First-principles data

[DD-r²SCAN] monoclinic HfO2 (P21/c), Ca on Hf's site next to a vacancy of O, on the O site with 3 Hf neighbours at a mean 2.08 Å, net spin 1 μB at charge -1 and 0 μB at charge -2, in a metastable form at charge -2: charge-state transition level (−1/−2) referenced to the VBM = 5.50 eV, charge-state transition level (−1/−2) under the CBM = 1.08 eV
[r2SCAN] ZrN (Fm-3m), in biaxial tension in (111), equal strains in the plane, free along its normal (remark: not checked against measurements; in r2SCAN an instability sets in before the peak): ideal biaxial strength (first maximum of the true stress) = 46.8 GPa, biaxial ε_eng at σ_peak = 17.2 %, σ_ideal/M_biaxial = 0.101
[DD-PBE0 on HSE06 geometries] cubic Y2O3, oxygen vacancy adjacent to calcium replacing yttrium, charge 0, spin 1/2, on the Y site with 6 O at a mean 2.28 Å, about C1 symmetry, nucleus: Y with 5 O at 2.20 to 2.31 Å, 4.24 Å from the atom with the most spin (remark: the isotropic part lacks core polarization): A_iso(⁸⁹Y) = -70.0 MHz, axial component b of the ⁸⁹Y hyperfine tensor (where A∥ = a + 2b) = -4.77 MHz
[r²SCAN+rVV10 on rescaled r²SCAN geometries] TiSi2 (Fddd), Ar trapped at a vacancy of Ti (remark: not checked against measurements; the small cell strains the interstitial, raising its energy): log10 of the vacancy-to-host-atom ratio at which half of the argon is trapped at 100 °C = -42.2, log10 of the vacancy-to-host-atom ratio at which half of the argon is trapped at 400 °C = -23.7, log10 of the vacancy-to-host-atom ratio at which half of the argon is trapped at 800 °C = -15.2
[r2SCAN] amorphous oxide of Ga and Zn in the atomic ratio 1:2, O atom (bonded to 1 Ga and 2 Zn; 3.11 Å from the defect) at interstitial H (charge -1; as H on metal; nearest metals Zn at 1.7 Å, Zn at 1.8 Å, Zn at 1.9 Å, Zn at 2.6 Å and Zn at 3.3 Å) (remark: not checked against measurements; a learned potential made the glass; usually not the lowest form at this charge; without the cell's charged background, about 0.2 eV higher per unit of positive charge; with the core hole its sign may differ): initial-state chemical shift of the O 1s binding energy from its mean in the defect-free film = -0.64 eV, initial-state O 1s core-level binding energy shift relative to the same atom in the defect-free structure = -0.09 eV
[harmonic transition-state theory on RPBE//rev-vdW-DF2] the reaction Al(CH3CH(CH2)CH3)(Me-amd)* → Al(CH3CH(CH2)CH3)* + Me-amd* on Al/Cu-terminated θ-CuAl2(101), Me-amd: N,N'-dimethylacetamidinate (remark: DFT didn't follow the whole path): log10 of the forward rate coefficient in s⁻¹ at 200 °C = 3.7, log10 of the forward rate coefficient in s⁻¹ at 300 °C = 5.1, log10 of the forward rate coefficient in s⁻¹ at 400 °C = 6.1, log10 of the reverse rate coefficient in s⁻¹ per surface site at 300 °C, for unit coverages of the reacting species = 6.2
[PBE0-D3(BJ)/SMD//B3LYP-D4] aqueous cleavage of the Si-H bond of Si-H at a corner of a ten-atom cage cut from silicon and capped with H, as on a (111) face (a cluster model of silicon) by F⁻ with NH4⁺, 3 additional explicit water molecules, 1 M preassociated etchant, associative pathway (remark: this method missed its lab check): Gibbs free energy of the reactant complex relative to the separated reactants at 25 °C = 26.6 kJ mol⁻¹, ΔG(separated reactants → intermediate adduct) at 25 °C = 62.2 kJ mol⁻¹, relative Gibbs energy of TS2 (Si-H cleavage and H transfer, 25 °C, separated reactants = 0) = 125.7 kJ mol⁻¹, G_rel of the product complex (25 °C, reference: infinitely separated reactants) = 9.5 kJ mol⁻¹
[PBEsol] wurtzite Al0.75Sc0.25N co-doped with Zn (4.17% of cation sites) and Hf (4.17% of cation sites), zero stress, single Al32Sc12Hf2Zn2N48 SQS, homogeneous polarization switching via the nonpolar h-BN-like phase (remark: the same calculation in r2SCAN+rVV10 missed its lab check; real films switch at far lower fields): Ec,int from the path's maximum slope, forward direction = 10.3 MV/cm, theoretical intrinsic coercivity from the steepest slope of the polarization-reversal path, backward = 9.9 MV/cm
[r²SCAN+rVV10] clean (0001) surface of hexagonal La2O3, surface O atom (bonded to 4 La; 0.9 Å below the adsorbate-free surface's top heavy atom) beside reacted SiCl4 (split into Cl3Si (on La and O) and Cl (on La)), surface coverage 0.83 nm⁻² (remark: other products may be lower): shortest O–La bond length = 2.32 Å, maximum bond distance r_max(O–La) = 2.56 Å
[HSE06 + transition-state theory with a kT/h prefactor] N dangling bond (back-bonded to two Si) near the SiO2/Si3N4 interface, 2.8 Å into the amorphous Si3N4 from interface 2, total charge 0, reaction: N-H → bare N + H on a nearby anion (remark: one path at one site in one model; not checked against measurements): base-10 logarithm of the zero-point-corrected forward rate in s⁻¹ at 125 °C = -5.3, base-10 logarithm of the zero-point-corrected forward rate in s⁻¹ at 400 °C = 2.4
[r²SCAN+rVV10] wurtzite Al0.67Sc0.33N(0001) capacitor with short-circuited Mo(110) electrodes, 8 cation planes thick, ordered alloy with zigzag chains of the rarer cation, bcc Mo strained to fit the film, abrupt single-domain model, with Sc in place of all the outermost cations at its top interface, polarized away from the top interface, planes counted from the interface that the polarization points away from (remark: not checked against measurements): out-of-plane polar off-centering of cations relative to anions in cation plane 1 = 0.87 Å, out-of-plane polar off-centering of cations relative to anions in cation plane 2 = 0.65 Å, out-of-plane polar off-centering of cations relative to anions in cation plane 3 = 0.56 Å, out-of-plane polar off-centering of cations relative to anions in cation plane 4 = 0.56 Å, out-of-plane polar off-centering of cations relative to anions in cation plane 5 = 0.56 Å, out-of-plane polar off-centering of cations relative to anions in cation plane 6 = 0.56 Å
[HSE06-D3(BJ)//r²SCAN+rVV10] 4H-SiC(000-1), with one H on each top C atom, etch step F2(g) → F (on a further H) + F (on the site's neighbour Si), with the surface's C-Si and C-H parted, which frees HF (the first reaction of F2 near the C-Si back bond of (*Si)3CH), 0.98 nm² cell (remark: on the hexagonally stacked one of this polytype's two terraces): calculated initial thin-slab band gap including surface states = 3.52 eV, highest occupied level of the slab relative to the vacuum level before reaction = -4.48 eV, lowest unoccupied level of the slab relative to the vacuum level before reaction = -0.96 eV
[ωB97M-V/SMD//B3LYP-D4] the aqueous cleavage of the Si-H bond of SiH2(CH3)-H (a cluster model of hydrogen-rich SiC or SiCO) by OH⁻, 3 further explicit waters, etchant at 1 mol/L, associative path (remark: this method missed its lab check): electronic energy of the post-reactive complex measured from the reactants at infinite separation = -96.5 kJ mol⁻¹
[LAK on r²SCAN geometries] heavily cadmium-doped InAlP2 (P-4m2) with 12.5% aluminum-site substitution (1.4×10²¹ cm⁻³), ordered-alloy model without spin-orbit coupling, periodic arrangement of neutral dopant atoms, undoped bulk r2SCAN cell dimensions (remark: not checked against measurements): hole–dopant scattering potential (rms matrix element × cell volume) for states 0.78 Å⁻¹ apart and 0.21 eV from the band edge = 70 eV Å³
[rev-vdW-DF2] H2O on Mo(321) with 2.7 preadsorbed CH2CHCH2 per nm², 1.11 nm² of surface per periodic cell (remark: the layer rearranges into a higher form than its reference, and a lower one may exist): sum of net atomic Bader charges over the adsorbate = -0.09 e, change in work function due to adsorption = 0.01 eV, highest unscaled harmonic adsorbate frequency ω_max = 3516 cm-1
[r²SCAN on HSE06 geometries] α-quartz SiO2, hafnium replacing silicon adjacent to arsenic replacing silicon, charge 0, spin 1/2, about C1 symmetry, nucleus: O with 1 Si at 1.62 Å and 1 As at 1.79 Å, 1.79 Å from the atom with the most spin (remark: this charge is never the stable one): ¹⁷O quadrupolar coupling constant CQ = -6.31 MHz, site spin magnetisation (Voronoi-cell integration) = 0.187 electrons
[r²SCAN+rVV10] free-standing (100) slab of polar orthorhombic (Pca21) Hf0.5Zr0.5O2 with 6 cation layers, polar along c, Hf and Zr alternating plane by plane, 1×2 supercell, clean, 2 Ga replacing Hf and 1 missing O per 51 Å² cell, dopants placed in the subsurface cation layer of the face that had the lower vacuum level prior to doping (remark: not checked against measurements; the doped film is only metastable; the k-mesh can miss a band edge): IP (face with the higher vacuum level prior to doping) = 7.59 eV, vacuum level minus VBM at the face whose vacuum level was lower before doping = 7.45 eV, electron affinity at the face with the higher vacuum level before doping = 3.72 eV, electron affinity at the face with the lower vacuum level before doping = 3.57 eV, calculated electronic band gap (counting any surface states) = 3.88 eV
[ωB97X-D3(BJ)] pre-reaction complex of the gas-phase insertion MoF5 + SiF2 → Mo(SiF3)F4, S = 1/2: entropy difference ΔS vs. free reactants (298 K, 1 bar) = -175.3 J/(mol K), Mo–F bond length (additional bond between the reactants) = 2.08 Å, Mo-F Mayer bond order (extra bond between the reactants) = 0.40, Hirshfeld charge of the first reactant fragment = 0.07 e, net unpaired spin population on the atoms from the first reactant = 0.97
[LC-ωPBE-D3(BJ)/SMD//B3LYP-D4] breaking of the Ge–O bond of cluster Ge(GeH3)3–OGeH3 (model of the native oxide on germanium) by HCl in water, 3 additional explicit water molecules, 1 M preassociated etchant, associative pathway (remark: this method missed its lab check; rough, as its top isn't a saddle): activation free energy at 25 °C (largest rise from the reactants or any earlier minimum) = 26.2 kJ mol⁻¹, log10 of the Eyring rate constant per bond (s⁻¹) at 25 °C and 1 M preassociated etchant = 8.2
[PBE0-D3(BJ)//ωB97X-D3(BJ)] the gas-phase dissociative electron attachment e⁻ + GaCl2(NiPr2) → GaCl2⁻ + NiPr2 (remark: not checked against measurements): thermochemical threshold at 0 K = 0.02 eV
[r²SCAN+rVV10] HBr on clean GaP(110), not dissociated, surface concentration 0.80E14 cm-2 (remark: at best metastable, as a reacted form is lower in r2SCAN+rVV10): adsorbate charge state from Bader charge analysis (net charge, electron gain negative) = 0.05 e, vacuum-level change caused by the adsorbate = -0.39 eV
[r2SCAN] amorphous oxide of In and Ga in the atomic ratio 2:1, In atom (bonded to 6 O; 3.74 Å from the defect) at an O vacancy (charge +2; the missing O was bonded to 4 In; nearest metals In at 2.1 Å, In at 2.2 Å, In at 2.4 Å, In at 2.7 Å and In at 3.2 Å) (remark: such values missed their lab check, which had only other elements; a learned potential made the glass): indium-115 quadrupolar coupling C_Q = 278 MHz, η (EFG) = 0.85
[LAK on r²SCAN geometries] non-crystalline In–Ga–Zn oxide with [In]:[Ga]:[Zn] = 1:3:6, In atom (bonded to 5 O; 3.44 Å from the defect) at an O vacancy holding two H (charge +2; as one H on metal and a hydroxyl; the missing O was bonded to 1 Ga and 3 Zn; nearest metals Ga at 1.6 Å, Zn at 2.1 Å, Zn at 2.1 Å, Zn at 2.6 Å and In at 3.4 Å) (remark: such values missed their lab check, which had only other elements; a learned potential made the glass): indium-115 quadrupolar coupling C_Q = 146 MHz
[HSE06 ΔSCF on r²SCAN geometries] amorphous oxide of In and Ga in the atomic ratio 1:1, Ga atom (neighbours O at 1.84, 2.00, 2.00 and 2.05 Å; H at 1.64 Å; nearest metal In at 3.29 Å; 1.64 Å from the defect) at an O vacancy with one H 3.3 Å away (charge -1; as H on metal; the missing O was bonded to 1 In and 2 Ga; the metals nearest to the vacant site are In at 1.5 Å, Ga at 1.7 Å, Ga at 2.7 Å, Ga at 3.5 Å and In at 3.7 Å) (remark: not checked against measurements; a learned potential made the glass; metals trap two of the electrons, and in HSE06 such forms are almost never as stable as charge +1; without the cell's charged background, about 0.2 eV higher per unit of positive charge): Ga 2p BE shift vs. mean Ga BE of the defect-free film = 0.11 eV
[r2SCAN] wurtzite AlN (P63mc), Zr on Al's site next to interstitial H, charge -1, Cs symmetry, local vibrational mode: the 2nd highest of 3: H→D isotope shift of the defect's harmonic vibrational frequency = -429.1 cm-1, ratio of harmonic wavenumbers before and after replacing the H atom in the defect with deuterium = 1.390
[r2SCAN] Ti diffusing along the Cu(111)/TiN(111) CSL interface (N termination), surface cell ratio 4:3, misorientation 30°, ε1 = -2.4% and ε2 = -2.4% in TiN (remark: this method missed its lab check; an idealized interface): E(substitutional Ti) − E(most stable Ti state there) = 0.00 eV, relative energy of the substitutional Ti–vacancy pair on Cu sites, referenced to the most stable Ti state there = 0.02 eV
[r²SCAN on HSE06 geometries] diamond-cubic Ge (Fd-3m, No. 227), hydrogen interstitial adjacent to silicon on a lattice site, at the measured lattice, charge 0, spin 1/2, about C3v symmetry, nucleus: Ge with 4 Ge at 2.43 to 2.45 Å, 6.65 Å from the atom with the most spin, mean of 3 alike (remark: this charge is never the stable one; probably depends on the cell's size): site spin magnetisation (Voronoi-cell integration) = 0.010 electrons
[r²SCAN+rVV10] zinc and molybdenum co-doped AlN, rocksalt phase, at 25% and 8.33% of the cation sites, respectively, 0 GPa, Al32Zn12Mo4N48 quasirandom supercell, single configuration: V/N_cation = 17.82 Å³
[ωB97M-V//ωB97X-D3(BJ)] protolytic elimination of HCl from MoO2Cl2 + CH3SH to form MoO2(CH3S)Cl in the gas phase (remark: this method missed its lab check on transition metals' reaction enthalpies): molar reaction enthalpy ΔrH at T = 298 K = 21.0 kJ mol⁻¹, ΔrG(100 °C, 1 bar) = 25.0 kJ mol⁻¹, ΔrG(200 °C, 1 bar) = 26.5 kJ mol⁻¹, ΔrG(300 °C, 1 bar) = 27.8 kJ mol⁻¹, ΔrG(400 °C, 1 bar) = 29.2 kJ mol⁻¹
[ωB97M-V//ωB97X-D3(BJ)] protolytic elimination of CH4 from SiH(CH3)3 + PH3 to form CH3SiH(CH3)PH2 in the gas phase: molar reaction enthalpy ΔrH at T = 298 K = -18.4 kJ mol⁻¹, ΔrG(100 °C, 1 bar) = -20.4 kJ mol⁻¹, ΔrG(200 °C, 1 bar) = -20.9 kJ mol⁻¹, ΔrG(300 °C, 1 bar) = -21.4 kJ mol⁻¹, ΔrG(400 °C, 1 bar) = -21.8 kJ mol⁻¹
[r2SCAN] amorphous oxide of Ga and Zn in the atomic ratio 1:1, Ga atom (neighbours O at 1.85, 1.89, 1.96 and 2.24 Å; H at 1.60 Å; nearest metal Ga at 2.89 Å; 1.6 Å from the defect) at an O vacancy holding one H (charge +1; as H on metal; the missing O was bonded to 2 Ga and 1 Zn; nearest metals Ga at 1.8 Å, Zn at 2.0 Å, Ga at 3.1 Å, Ga at 3.5 Å and Zn at 3.6 Å) (remark: such values missed their lab check; a learned potential made the glass): C_Q (e²qQ/h) of ⁷¹Ga = 20.3 MHz, η (EFG) = 0.60
[r²SCAN+rVV10] Ni_ads on free-standing monolayer puckered SnS (remark: the same atoms are lower as another defect; not checked against measurements): binding energy of the free neutral atom to the sheet (positive if bound) = 3.47 eV